{"formula": "wurtzite Al0.75Sc0.25N with 4.17% Mg and 4.17% Zr on the cation sublattice", "case": "unstressed, one Al32Sc12Zr2Mg2N48 SQS, uniform polarity inversion across the flat-layer hexagonal state", "xc": "r²SCAN", "remark": "the same calculation in r2SCAN+rVV10 missed its lab check; real films switch at far lower fields", "intrinsic coercive field from the maximum slope of the switching path, forward [MV/cm]": 14.3, "homogeneous-switching coercive field from the path's steepest slope, backward [MV/cm]": 13.2}
{"formula": "polar orthorhombic (Pca21) ZrO2 with Sn on 6.25% of the cation sites", "case": "uniform switching with polar-spacer interchange, (111) film, ε_biax = -2%, one quasirandom Zr30Sn2O64 cell", "xc": "DFT-LDA", "remark": "the same calculation in r2SCAN+rVV10 missed its lab check; real films switch at far lower fields", "intrinsic coercive field from the maximum slope of the switching path, forward [MV/cm]": 8.8, "homogeneous-switching coercive field from the path's steepest slope, backward [MV/cm]": 8.7}
{"formula": "polar orthorhombic (Pca21) HfO2 with Y on 12.5% of the cation sites and compensating vacancies on 3.12% of the O sites, with the dopants clustered on neighbouring sites", "case": "stress-free, Hf28Y4O62 cell, uniform polarization reversal with the polar and spacer layers swapping roles", "xc": "DFT-LDA", "remark": "the same calculation in r2SCAN+rVV10 missed its lab check; real films switch at far lower fields", "intrinsic coercive field from the maximum slope of the switching path, forward [MV/cm]": 9.1, "homogeneous-switching coercive field from the path's steepest slope, backward [MV/cm]": 3.1}
{"formula": "cation-deficient wurtzite AlN with 2.08% of cation sites vacant to compensate Hf on 6.25% of cation sites", "case": "(0001) thin film, in-plane biaxial strain -1%, one Al44Hf3N48 quasirandom supercell, homogeneous ferroelectric switching along the path through the planar h-BN-like configuration", "xc": "r²SCAN", "remark": "the same calculation in r2SCAN+rVV10 missed its lab check; real films switch at far lower fields", "intrinsic coercive field from the maximum slope of the switching path, forward [MV/cm]": 34.6, "homogeneous-switching coercive field from the path's steepest slope, backward [MV/cm]": 34.5}
{"formula": "wurtzite Al0.75Sc0.25N with 4.17% Mg and 4.17% Si on the cation sublattice", "case": "unstressed, one Al32Sc12Si2Mg2N48 SQS, uniform polarity inversion across the flat-layer hexagonal state", "xc": "r2SCAN+rVV10", "remark": "this method missed its lab check; real films switch at far lower fields", "intrinsic coercive field from the maximum slope of the switching path, forward [MV/cm]": 17.3, "homogeneous-switching coercive field from the path's steepest slope, backward [MV/cm]": 16.8}
{"formula": "polar orthorhombic (Pca21) ZrO2 with Ce on 6.25% of the cation sites", "case": "(111) film, +1% biaxial strain, Zr30Ce2O64 SQS cell, homogeneous polarization switching via the tetragonal phase", "xc": "r²SCAN", "remark": "the same calculation in r2SCAN+rVV10 missed its lab check; real films switch at far lower fields", "intrinsic coercive field from the maximum slope of the switching path, forward [MV/cm]": 8.2, "homogeneous-switching coercive field from the path's steepest slope, backward [MV/cm]": 7.7}
{"formula": "polar orthorhombic (Pca21) HfO2 with In on 6.25% of the cation sites and compensating vacancies on 1.56% of the O sites", "case": "(111) film at 0% biaxial strain, one quasi-random Hf30In2O63 cell, uniform polarization reversal with oxygen crossing the cation planes, through Pbcm", "xc": "DFT-LDA", "remark": "the same calculation in r2SCAN+rVV10 missed its lab check; real films switch at far lower fields", "intrinsic coercive field from the maximum slope of the switching path, forward [MV/cm]": 20.7, "homogeneous-switching coercive field from the path's steepest slope, backward [MV/cm]": 19.8}
{"formula": "wurtzite GaN with 8.33% Zn and 8.33% Zr on the cation sublattice", "case": "(0001) thin film, in-plane biaxial strain 0%, one Ga40Zn4Zr4N48 quasirandom supercell, homogeneous ferroelectric switching along the path through the planar h-BN-like configuration", "xc": "DFT-LDA", "remark": "the same calculation in r2SCAN+rVV10 missed its lab check; real films switch at far lower fields", "intrinsic coercive field from the maximum slope of the switching path, forward [MV/cm]": 37.1, "homogeneous-switching coercive field from the path's steepest slope, backward [MV/cm]": 36.8}
{"formula": "polar orthorhombic (Pca21) Hf0.75Zr0.25O2 with Si on 3.12% of the cation sites", "case": "σ = 0, one Hf23Zr8SiO64 SQS supercell, coherent polarization reversal with polar/spacer layer exchange", "xc": "GGA-PBEsol", "remark": "the same calculation in r2SCAN+rVV10 missed its lab check; another path to the same state is lower; real films switch at far lower fields", "intrinsic coercive field from the maximum slope of the switching path, forward [MV/cm]": 13.2, "homogeneous-switching coercive field from the path's steepest slope, backward [MV/cm]": 13.1}
{"formula": "polar orthorhombic (Pca21) HfO2 with Al on 12.5% of the cation sites and compensating vacancies on 3.12% of the O sites", "case": "uniform switching with polar-spacer interchange, (001) film, ε_biax = 0%, one quasirandom Hf28Al4O62 cell", "xc": "r²SCAN", "remark": "the same calculation in r2SCAN+rVV10 missed its lab check; a more distorted form of the stress-free polar phase is lower; real films switch at far lower fields", "intrinsic coercive field from the maximum slope of the switching path, forward [MV/cm]": 5.0, "homogeneous-switching coercive field from the path's steepest slope, backward [MV/cm]": 6.5}
{"formula": "wurtzite GaN with 4.17% Li and 8.33% Si on the cation sublattice", "case": "unstressed, one Ga42Si4Li2N48 SQS, uniform polarity inversion across the flat-layer hexagonal state", "xc": "r²SCAN", "remark": "the same calculation in r2SCAN+rVV10 missed its lab check; real films switch at far lower fields", "intrinsic coercive field from the maximum slope of the switching path, forward [MV/cm]": 40.8, "homogeneous-switching coercive field from the path's steepest slope, backward [MV/cm]": 42.4}
{"formula": "wurtzite GaN with Mg on 25% of the cation sites and W on 8.33% of the cation sites", "case": "stress-free, one quasi-random Ga32Mg12W4N48 cell, uniform polarization reversal through the layered hexagonal structure", "xc": "r²SCAN", "remark": "the same calculation in r2SCAN+rVV10 missed its lab check; real films switch at far lower fields", "intrinsic coercive field from the maximum slope of the switching path, forward [MV/cm]": 29.3, "homogeneous-switching coercive field from the path's steepest slope, backward [MV/cm]": 26.6}